Simulation summary

Crystal & Method & W-S bond length to the leaving ligand in the reactant [Å] & Total Wiberg-Mayer bond order to the leaving ligand & Reciprocal of the compliance constant of the bond that breaks [N/m] & QTAIM charge of the leaving ligand in the reactant [e] & non-ZPE-corrected dissociation energy to fragments in their unrelaxed geometries [kJ mol⁻¹] \\
\hline
gas-phase reaction WOCl4(SMe2) → WOCl4 + Me2S & PBE0-D3(BJ) & 2.885 & 0.24 & 43 & 0.11 & 95 \\